DFT results

Q: What does HSE06 ΔSCF on r²SCAN geometries give for P on C's site next to P on Si's site in 4H-SiC (P63mc) (4H polytype, charge 0, on the C site with 4 Si at 1.88 to 1.90 Å and the Si site with 4 C at 1.88 to 1.89 Å, atom: P with 3 Si at 2.14 to 2.15 Å and 1 P at 2.40 Å, part of the defect) (remark: such values missed their lab check, which had only other elements)?
A: The P 2p core-level binding energy shift relative to substitutional P on the Si site in charge state +1 is -4.18 eV.

Q: What does r²SCAN ΔSCF give for a nearest-neighbor O(i)–P(Si) pair in beta-silicon nitride (charge -1, atom: P with 1 O at 1.49 Å and 3 N at 1.66 to 1.69 Å, part of the defect) (remark: such values missed their lab check, which had only other elements)?
A: The P 2p core-level binding energy shift relative to substitutional P on the Si site in charge state +1 is -1.74 eV, the initial-state P 2p binding-energy shift with respect to the P_Si defect with charge +1 is -1.88 eV and the final-state component of the P 2p CLS (vs. P_Si with q = +1) is 0.14 eV.

Q: What does HSE06 ΔSCF on r²SCAN geometries give for a nearest-neighbor O(i)–P(Ge) pair in zinc-blende Si0.5Ge0.5 (F-43m) (an ordered alloy, charge -1, atom: P with 4 Si at 2.28 to 2.39 Å and 1 O at 2.59 Å, part of the defect) (remark: such values missed their lab check, which had only other elements; one k-point can split like atoms by about 0.3 eV)?
A: The P 2p core-level binding energy shift relative to substitutional P on the Ge site in charge state +1 is -1.35 eV.

Task: estimate the r²SCAN ΔSCF result for P(O) in bixbyite indium oxide (Ia-3) (charge +1, atom: P with 1 O at 1.70 Å and 3 In at 2.34 to 2.53 Å, part of the defect) (remark: such values missed their lab check, which had only other elements).
Answer: P 2p core-level binding energy shift relative to substitutional P on the In site in charge state +2 -4.70 eV, initial-state P 2p binding-energy shift with respect to the P_In defect with charge +2 -3.56 eV and final-state component of the P 2p CLS (vs. P_In with q = +2) -1.14 eV

Q: What does r²SCAN ΔSCF give for Ga(P) in ZB indium phosphide (charge -2, atom: P with 4 In at 2.53 to 2.60 Å, 4.2 Å from the defect) (remark: such values missed their lab check, which had only other elements; one k-point can split like atoms by about 0.3 eV)?
A: The change in phosphorus 2p binding energy from its perfect-crystal value is -0.58 eV, the initial-state contribution to the P 2p core-level shift relative to the perfect crystal is -0.56 eV and the ΔE_B(P 2p) due to final-state effects (vs. the pristine host) is -0.02 eV.

Q: What does r²SCAN ΔSCF give for a nearest-neighbor P(S)–N(S) pair in 2H-molybdenum disulfide (P6_3/mmc) (2H polytype, at the measured lattice, charge 0, atom: P with 1 N at 2.02 Å and 3 Mo at 2.42 Å, part of the defect) (remark: such values missed their lab check, which had only other elements)?
A: The P 2p core-level binding energy shift relative to substitutional P on the S site in charge state -1 is 1.72 eV, the initial-state P 2p binding-energy shift with respect to the P_S defect with charge -1 is 1.66 eV and the final-state component of the P 2p CLS (vs. P_S with q = -1) is 0.06 eV.

Task: estimate the r²SCAN ΔSCF result for a nearest-neighbor V(N)–P(N) pair in wurtzite gallium nitride (charge +3, atom: P with 4 Ga at 2.17 to 2.25 Å, part of the defect) (remark: such values missed their lab check, which had only other elements).
Answer: P 2p core-level binding energy shift relative to substitutional P on the Ga site in charge state +2 -4.67 eV, initial-state P 2p binding-energy shift with respect to the P_Ga defect with charge +2 -4.07 eV and final-state component of the P 2p CLS (vs. P_Ga with q = +2) -0.60 eV

Task: estimate the PBEsol ΔSCF on r²SCAN geometries result for P on Si's site next to interstitial H in Si2N2O (Cmc21) (charge -2, atom: P with 2 N at 1.78 to 1.82 Å and 1 Si at 2.28 Å, part of the defect) (remark: such values missed their lab check, which had only other elements).
Answer: P 2p core-level binding energy shift relative to substitutional P on the Si site in charge state +1 -6.85 eV

Q: What does PBEsol ΔSCF on r²SCAN geometries give for P(O) in α-alumina (R-3c) (charge -1, atom: P with 4 Al at 2.09 to 2.16 Å, part of the defect) (remark: such values missed their lab check, which had only other elements)?
A: The P 2p core-level binding energy shift relative to substitutional P on the Al site in charge state +2 is -10.49 eV.

Q: What does PBEsol ΔSCF on r²SCAN geometries give for a nearest-neighbor S(O)–P(Si) pair in quartz (silica) (P3_221) (charge -1, atom: P with 3 O at 1.65 to 1.68 Å, part of the defect) (remark: such values missed their lab check, which had only other elements)?
A: The P 2p core-level binding energy shift relative to substitutional P on the Si site in charge state +1 is -5.11 eV.

Q: What does r²SCAN ΔSCF give for V(P) in zinc-blende gallium phosphide (F-43m) (charge -1, atom: P with 4 Ga at 2.35 to 2.38 Å, 3.9 Å from the defect) (remark: such values missed their lab check, which had only other elements)?
A: The change in phosphorus 2p binding energy from its perfect-crystal value is -0.45 eV, the initial-state contribution to the P 2p core-level shift relative to the perfect crystal is -0.39 eV and the ΔE_B(P 2p) due to final-state effects (vs. the pristine host) is -0.06 eV.

Q: What does r²SCAN ΔSCF give for a nearest-neighbor Si(Ge)–P(Ge) pair in diamond-cubic germanium (Fd-3m) (at the measured lattice, charge +1, atom: P with 1 Si at 2.35 Å and 3 Ge at 2.43 Å, part of the defect) (remark: such values missed their lab check, which had only other elements; one k-point can split like atoms by about 0.3 eV)?
A: The P 2p core-level binding energy shift relative to substitutional P on the Ge site in charge state +1 is 0.05 eV, the initial-state P 2p binding-energy shift with respect to the P_Ge defect with charge +1 is 0.02 eV and the final-state component of the P 2p CLS (vs. P_Ge with q = +1) is 0.03 eV.

Q: What does HSE06 ΔSCF give for a P atom (bonded to 3 Ga at 2.39 to 2.40 Å and 1 In at 2.53 Å; 0.7 Å into the In0.5Ga0.5P from the interface) in a stack of pseudomorphic In0.5Ga0.5P/GaAs(001) (remark: atoms' shifts narrowly missed their lab check; one small model of the interface; the alloy is an ordered stand-in)?
A: The core-level shift (CLS) of P 2p from its mean binding energy at interior sites of the In0.5Ga0.5P is 0.08 eV.

Q: What does r²SCAN ΔSCF on HSE06 geometries give for a P atom (bonded to 4 In at 2.52 to 2.65 Å; 2.0 Å into the InP from the interface) in a stack of Al2O3 on In-terminated InP(001) (remark: atoms' shifts narrowly missed their lab check; one small model of the interface)?
A: The core-level shift (CLS) of P 2p from its mean binding energy at interior sites of the InP is -0.08 eV.

Task: estimate the PBEsol ΔSCF on r²SCAN geometries result for P on Se's site next to a vacancy of Se in 2H-WSe2 (P63/mmc) (2H polytype, at the measured lattice, charge -1, atom: P with 3 W at 2.42 to 2.46 Å, part of the defect) (remark: such values missed their lab check, which had only other elements).
Answer: P 2p core-level binding energy shift relative to substitutional P on the Se site in charge state -1 0.04 eV

Task: estimate the PBEsol ΔSCF on r²SCAN geometries result for P(O) in IGZO (InGaZnO4) (P2/m) (Ga and Zn ordered in rows, charge +1, on the O site with 2 Ga at 1.90 Å and 2 Zn at 1.99 to 2.34 Å, atom: P with 1 O at 1.71 Å, 1 Zn at 2.15 Å and 2 Ga at 2.28 Å, part of the defect) (remark: such values missed their lab check, which had only other elements).
Answer: P 2p core-level binding energy shift relative to substitutional P on the O site in charge state -1 2.66 eV